| Crystal | Case | Functional | Remark | Result |
|---|---|---|---|---|
| Ge dangling bond (backed by three Si) with added OH near the interface of SiO2 on relaxed Si0.75Ge0.25(001) | 0.6 Å into the Si0.75Ge0.25 from interface 2 | HISS | one site in one model; the site was built around H, so may be tight; a lower structure may be missing; not checked against measurements | reaction energy for passivation exchanging atoms with gas-phase O2 and H2, Fermi level at mid-gap of Si0.75Ge0.25, exothermic negative -3.48 eV; reaction energy of passivation by H2O with 1/2 H2 released (negative if exothermic), EF at mid-gap of Si0.75Ge0.25 -0.72 eV |
| Ge_2O≡Ge• dangling bond with added OH, near the Al2O3/Ge(001) interface | 0.2 Å into the Ge from interface 2, the lower (001) face of Ge against Al2O3 | r2SCAN | one site in one model; the site was built around H, so may be tight; a lower structure may be missing; the passivant also bonds to other atoms; not checked against measurements | passivation reaction energy (exothermic negative), exchanging atoms with O2 and H2 gas molecules, Fermi level at mid-gap of germanium -2.81 eV; ΔE_rxn for passivation (H2O in, 1/2 H2 out, EF at Ge midgap, neg. = exothermic) -0.33 eV |
| Si dangling bond (backed by three O) with added OH near the interface of SiO2 on Si0.5Ge0.5(001) strained to Si | 3.2 Å into the amorphous SiO2 from interface 2 | HISS | one site in one model; the site was built around H, so may be tight; a lower structure may be missing; not checked against measurements | reaction energy for passivation exchanging atoms with gas-phase O2 and H2, Fermi level at mid-gap of Si0.5Ge0.5, exothermic negative -5.76 eV; reaction energy of passivation by H2O with 1/2 H2 released (negative if exothermic), EF at mid-gap of Si0.5Ge0.5 -3.00 eV |
| N dangling bond (backed by two Si) with added OH near the interface of nitrided SiO2 on Si(001) | 2.0 Å into the amorphous SiO2 from interface 2 | HSE06 | one site in one model; the site was built around H, so may be tight; a lower structure may be missing; not checked against measurements | passivation reaction energy (exothermic negative), exchanging atoms with O2 and H2 gas molecules, Fermi level at mid-gap of silicon -1.33 eV; ΔE_rxn for passivation (H2O in, 1/2 H2 out, EF at Si midgap, neg. = exothermic) 1.28 eV |